We ran rev-vdW-DF2 on crystalline Fe(CO)₅ (molecular crystal, space group C2/c, Z = 2 in the primitive cell) (remark: this method missed its lab check on differences between like compounds) and found that its Δ_subE_ZPE is -2.4 kJ mol⁻¹.
When solid Fe(tBu-amd)2 (molecular crystal, space group Aea2, 2 formula units per primitive cell) is calculated with rev-vdW-DF2 (remark: this method missed its lab check on differences between like compounds), the Δ_subE_ZPE is -5.9 kJ mol⁻¹.
We ran rev-vdW-DF2 on the sublimation of 2 mol of solid Cu(OAc) to 1 mol of gaseous Cu₂C₄H₆O₄ (chain compound of P21/m symmetry, 4 formula units per primitive unit cell) (remark: this method missed its lab check on differences between like compounds; a free molecule has an imaginary mode) and found that its Δ_subE_ZPE is -3.6 kJ mol⁻¹.
When the sublimation 1/2 Zr2(NMe2)8(s) → ZrC8H24N4(g) (C2/c molecular solid, 2 f.u. in each primitive cell, hypothetical packing borrowed from the analogous hafnium compound) is calculated with rev-vdW-DF2 (remark: this method missed its lab check on differences between like compounds), the Δ_subE_ZPE is -8.7 kJ mol⁻¹.
When solid Zr(C5H4Me)2Cl2 (molecular crystal, space group Pnma, 4 formula units per primitive cell, hypothetical packing copied from the Hf analogue) is calculated with rev-vdW-DF2 (remark: this method missed its lab check on differences between like compounds), the Δ_subE_ZPE is -3.5 kJ mol⁻¹.
We ran rev-vdW-DF2 on the phase change Nb₂Cl₁₀ (solid) → Nb₂Cl₁₀ (gas) (molecular crystal, space group P21/c, Z = 2 in the primitive cell) (remark: this method missed its lab check on differences between like compounds) and found that its Δ_subE_ZPE is -2.2 kJ mol⁻¹.
We ran rev-vdW-DF2 on the sublimation Zn2(C10H24N3O)2(Et)2(s) → Zn2(C10H24N3O)2(Et)2(g) (C10H24N3O has SMILES CN(C)CC([O-])(CN(C)C)CN(C)C) (P1̄ molecular crystal with 1 formula unit in the primitive unit cell) (remark: this method missed its lab check on differences between like compounds) and found that its Δ_subE_ZPE is -4.2 kJ mol⁻¹.
When crystalline V(C₅H₅)₂ (molecular crystal, space group P21/c, Z = 2 in the primitive cell) is calculated with rev-vdW-DF2 (remark: this method missed its lab check on differences between like compounds), the Δ_subE_ZPE is -3.2 kJ mol⁻¹.
We ran rev-vdW-DF2 on the sublimation Zn2(C6H12NS2)4(s) → Zn2(C6H12NS2)4(g) (C6H12NS2 has SMILES CCN(C(=S)[S-])C(C)C) (molecular crystal, space group P21/c, 2 formula units per primitive cell) (remark: this method missed its lab check on differences between like compounds) and found that its Δ_subE_ZPE is -2.1 kJ mol⁻¹.
When the sublimation 1/2 Ga2(C6H12NO)2(Me)4(s) → GaC8H18NO(g) (C6H12NO has SMILES CC([O-])=NC(C)(C)C) (molecular crystal, space group P-1, hypothetical packing copied from the Al analogue) is calculated with rev-vdW-DF2 (remark: this method missed its lab check on differences between like compounds; a free molecule has an imaginary mode), the Δ_subE_ZPE is -3.3 kJ mol⁻¹.
We ran rev-vdW-DF2 on solid Hf(C11H19O2)4 (C11H19O2 has SMILES CC(C)C(=O)C=C([O-])CC(C)(C)C) (molecular crystal, space group C2/c, Z = 2 in the primitive cell) (remark: this method missed its lab check on differences between like compounds) and found that its Δ_subE_ZPE is -3.2 kJ mol⁻¹.
We ran rev-vdW-DF2 on solid W(C8H10)(CO)3 (C8H10 has SMILES Cc1cccc(C)c1) (P21/m molecular solid, 2 f.u. in each primitive cell, hypothetical packing borrowed from the analogous chromium compound) (remark: this method missed its lab check on differences between like compounds) and found that its Δ_subE_ZPE is -3.9 kJ mol⁻¹.
When solid Si4O4Cl8 (SMILES Cl[Si]1(Cl)O[Si](Cl)(Cl)O[Si](Cl)(Cl)O[Si](Cl)(Cl)O1) (P1̄ molecular crystal with 1 formula unit in the primitive unit cell) is calculated with rev-vdW-DF2 (remark: this method missed its lab check on differences between like compounds), the Δ_subE_ZPE is -2.1 kJ mol⁻¹.
When solid Sn(dmae)2 (molecular crystal, space group Aea2, 2 formula units per primitive cell) is calculated with rev-vdW-DF2 (remark: this method missed its lab check on differences between like compounds), the Δ_subE_ZPE is -2.1 kJ mol⁻¹.
We ran rev-vdW-DF2 on solid C3H9NOSi (SMILES CC(C)=NO[SiH3]) (molecular crystal, space group P21/c, 4 formula units per primitive cell) (remark: this method missed its lab check on differences between like compounds) and found that its Δ_subE_ZPE is -5.0 kJ mol⁻¹.
When solid AsF5 (molecular crystal, space group P63/mmc, 2 formula units per primitive cell) is calculated with rev-vdW-DF2 (remark: this method missed its lab check on differences between like compounds), the Δ_subE_ZPE is -1.5 kJ mol⁻¹.
We ran rev-vdW-DF2 on the phase change InBr₃ (solid) → InBr₃ (gas) (C2/m, layered, Z(primitive) = 2) (remark: this method missed its lab check on differences between like compounds; the volume may be wrong, to judge by measurements) and found that its Δ_subE_ZPE is -2.2 kJ mol⁻¹.
When solid C3H6Cl6Ge3 (SMILES [Cl][Ge]1([Cl])[CH2][Ge]([Cl])([Cl])[CH2][Ge]([Cl])([Cl])[CH2]1) (P1̄ molecular solid, 2 f.u. in each primitive cell, hypothetical packing borrowed from the analogous silicon compound) is calculated with rev-vdW-DF2 (remark: this method missed its lab check on differences between like compounds), the Δ_subE_ZPE is -2.4 kJ mol⁻¹.
When solid C8H12Si (SMILES C=C[Si](C=C)(C=C)C=C) (molecular crystal, space group Pbca, 8 formula units per primitive cell) is calculated with rev-vdW-DF2 (remark: this method missed its lab check on differences between like compounds), the Δ_subE_ZPE is -2.8 kJ mol⁻¹.
When the sublimation 1/2 La2(C4H14NSi2)6(s) → LaC12H42N3Si6(g) (C4H14NSi2 has SMILES C[SiH](C)[N-][SiH](C)C) (molecular crystal, space group P-1, 2 formula units per primitive cell) is calculated with rev-vdW-DF2 (remark: this method missed its lab check on differences between like compounds), the Δ_subE_ZPE is -11.0 kJ mol⁻¹.
We ran rev-vdW-DF2 on 1/2 Mo₂Cl₁₀(s) → MoCl₅(g) (P1̄ molecular crystal with 1 formula unit in the primitive unit cell) (remark: this method missed its lab check on differences between like compounds; the crystal has an imaginary mode; the crystal's electronic state is unsure) and found that its Δ_subE_ZPE is -2.3 kJ mol⁻¹.
When solid Zr(C7H7)(C5H4Me) (C7H7 has SMILES C1=CC=C[CH-]C=C1) (molecular crystal, space group P21/c, Z = 4 in the primitive cell) is calculated with rev-vdW-DF2 (remark: this method missed its lab check on differences between like compounds), the Δ_subE_ZPE is -3.0 kJ mol⁻¹.
We ran rev-vdW-DF2 on solid Cu(C7H10F6NO2)2 (C7H10F6NO2 has SMILES COCCNCC([O-])(C(F)(F)F)C(F)(F)F) (molecular crystal, space group P1̄, Z = 3 in the primitive cell) (remark: this method missed its lab check on differences between like compounds) and found that its Δ_subE_ZPE is -4.7 kJ mol⁻¹.
We ran rev-vdW-DF2 on solid Ni(C14H23)2 (C14H23 has SMILES CC(C)c1cc(C(C)C)c(C(C)C)[cH-]1) (molecular crystal, space group P-1, 1 formula unit per primitive cell) (remark: this method missed its lab check on differences between like compounds) and found that its Δ_subE_ZPE is -3.0 kJ mol⁻¹.